LDA run on Ni (I4/mmm) (remark: doubtful: it includes the strain energy of another functional's geometry) finished: total energy with respect to the face-centered cubic phase = 89.84 meV per atom